{"compound": "LiSn3", "space_group": "R-3m, rhombohedral", "system": "(0001) surface plane", "method": "r2SCAN", "remark": "on (0001), N next to Li, H to Li and Sn", "dissociative adsorption barrier of gas-phase NH3 (r2SCAN) [eV]": 0.38, "r²SCAN barrier height ΔE‡ for dissociating adsorbed NH3 [eV]": 1.15, "transition-state energy ETS for dissociative adsorption of NH3 (r²SCAN) [eV]": 0.38}
{"compound": "langasite-type calcium gallogermanate", "method": "r2SCAN", "formation enthalpy [eV atom⁻¹]": -2.31}
{"compound": "Cu2ZnO4", "space_group": "I4_1/amd, tetragonal", "method": "r²SCAN+U", "mass density [g cm⁻³]": 5.59, "energy above the convex hull of competing phases [meV atom⁻¹]": 75}
{"compound": "CaRh3Be2", "space_group": "P6/mmm, hexagonal", "method": "r2SCAN", "mass density [g cm⁻³]": 7.18, "E_coh per atom [eV atom⁻¹]": 4.84, "electronic DOS g(EF) [per eV per atom]": 0.47}